Computed values

AM05 run on RuRhAl2 (Fm-3m), Ni substituting for Rh, 1 in 8 (remark: doubtful) finished: mean density of states in a window of roughly ±0.4 eV centred on EF = 0.358 states/eV per atom
GGA-PBEsol run on InGa4P4As (Cm) finished: E_f = -0.34 eV/atom
GGA-PBEsol run on SrLa4Ag5 (No. 123) finished: E_f = -0.23 eV/atom
HSE run on GaAl6P6As (No. 160), neutral Ga_Al center (site 5 of 6), 42-atom cell, from the pure elements (remark: doubtful: it includes the strain energy of another functional's geometry) finished: formation energy = 0.43 eV
r²SCAN run on Pt3Cu4Al (No. 160), (11-20) surface plane, 4.1 Å film finished: average distance from each atom to its closest neighbor = 2.470 Å, film thickness (nucleus to nucleus) = 3.047 Å, shortest interatomic distance = 2.323 Å
HSE run on MgTiIrGa (No. 216), Ta_Ti center, 1 in 16 (remark: doubtful: it includes the strain energy of another functional's geometry) finished: substitutional energy = 1.89 eV
HSE run on Hf2TiInC (No. 10), Pb_In center, 1 in 6 finished: mean density of states in a window of roughly ±0.4 eV centred on EF = 0.474 states/eV per atom
rev-vdW-DF2 run on VOF2 (No. 44), sheet, 2 layers finished: cleavage energy = 0.24 J m⁻²
r²SCAN run on HfPdSi (No. 62), Ni_Pd center, 12.5% Ni finished: cell length a = 6.557 Å, lattice parameter b = 3.850 Å, lattice parameter c = 7.524 Å, mean distance between the dopant and its 12 nearest neighbours = 2.776 Å, lattice volume change on a per-atom basis = -1.196 %
GGA-PBEsol run on Cu6InO8 (No. 225), Cd_In center, 1 in 4 finished: substitutional energy = 2.09 eV
r²SCAN run on Mn2CoGa (F-43m), Ge substituting for Co, 1 in 8 finished: cell length a = 5.989 Å, mean distance between the dopant and its 8 nearest neighbours = 2.703 Å, lattice volume change on a per-atom basis = 5.014 %
r²SCAN run on WMoSiGe3 (No. 8), (010) surface plane, 9.8 Å film finished: mean density of states in a window of roughly ±0.2 eV centred on EF = 0.539 states/eV per atom
DFT-LDA run on In4Sn2GaBi (No. 115) finished: computed electronic band gap = 0.00 eV
r²SCAN run on Zr2InGa2 (No. 127) finished: cell length a = 6.961 Å, lattice parameter c = 3.993 Å
PBEsol+DMFT run on HfCrAl4 (No. 51), (001) surface plane, 6.6 Å film finished: largest lasting magnetic moment of any d shell in the paramagnetic regime = 3.129 μ_B, largest instantaneous d-shell magnetic moment = 3.450 μ_B
optB86b-vdW run on ZrTiSe4 (No. 10) finished: mean density of states in a window of roughly ±0.4 eV centred on EF = 0.288 states/eV per atom